Simulation summary

Task: estimate the DSH result for the neutral Sn vacancy in monoclinic Pb$_{3}$SnS$_{4}$ (space group P2$_{1}$/m) (32-atom supercell).
Answer: theoretical widest gap near the Fermi level 0.559 eV and theoretical gap between filled and empty levels 0.559 eV

Q: What does HSE06 hybrid DFT give for a Cd-for-Al substitution in ZnAl$_{2}$O$_{4}$ spinel (sublattice concentration 1/16)?
A: The theoretical widest gap near the Fermi level is 4.523 eV, the theoretical gap between filled and empty levels is 0.354 eV, the net spin moment of the cell is 1 μB and the largest spin moment on one atom is 0.120 μB.